1. MoTa5C6 (space group No. 12): PBEsol shortest distance between two atoms 2.186 Å
2. CoFe2Mn2 (space group No. 12): PBEsol shortest distance between two atoms 2.382 Å
3. MoWSi4 (space group No. 12): PBEsol shortest distance between two atoms 2.586 Å
4. WNbSi4 (space group No. 12): PBEsol shortest distance between two atoms 2.624 Å
5. Al2Ga2InAs5 (space group No. 8): PBE shortest distance between two atoms 2.471 Å
6. WNbGe2Si2 (space group No. 12): r2SCAN shortest distance between two atoms 2.650 Å
7. Co4Pt2Ni (space group C2/m): PBEsol shortest distance between two atoms 2.358 Å
8. Ni3P2Cl2 (space group No. 12): PBE shortest distance between two atoms 2.242 Å
9. Ga2AlLi3O6 (space group No. 12): PBEsol shortest distance between two atoms 1.853 Å
10. AlScInYN4 (space group No. 8): PBE shortest distance between two atoms 1.929 Å
11. GaInN2 (space group No. 8): PBEsol shortest distance between two atoms 1.924 Å
12. thortveitite-type In2Ge2O7 (space group No. 12): PBEsol shortest distance between two atoms 1.752 Å
13. monoclinic SnCu2S3: LDA shortest distance between two atoms 2.238 Å
14. NiCoFe (space group No. 12): LDA shortest distance between two atoms 2.406 Å
15. Al4PAsSb2 (space group No. 8): r2SCAN shortest distance between two atoms 2.376 Å
16. RuCoSi2 (space group P21): PBEsol shortest distance between two atoms 2.303 Å
17. GeSi2N4 (space group No. 11): PBEsol shortest distance between two atoms 1.732 Å
18. SnPb4MgS6 (space group No. 10): PBE shortest distance between two atoms 2.706 Å
19. GeSi2C2Sn (space group No. 8): PBE shortest distance between two atoms 1.899 Å
20. AlGa2InP4 (space group No. 8): r2SCAN shortest distance between two atoms 2.340 Å
21. rutile GeO2 (space group P42/mnm), (001) surface, 7.3 Å film: PBE (remark: doubtful) shortest distance between two atoms 1.807 Å
22. Fe6Mn (space group No. 12): PBEsol shortest distance between two atoms 2.407 Å
23. Ni2GeSi (space group No. 4): PBEsol shortest distance between two atoms 2.335 Å
24. BaSbCl (space group No. 9): PBE (remark: doubtful: the cells may differ in a second way, such as a distortion that only some of them made, so their differences needn't come from the stated change) shortest distance between two atoms 2.823 Å